Cu at the W Σ3 (112) symmetric tilt GB with [1-10] tilt axis (bcc), Γ = 1/0.74 atoms/nm²
functional: DFT-PBEsol
remark: the same calculation in r2SCAN missed its lab check
segregation energy from a substitutional site in bulk W (negative if bound) (most stable site): -0.38 eV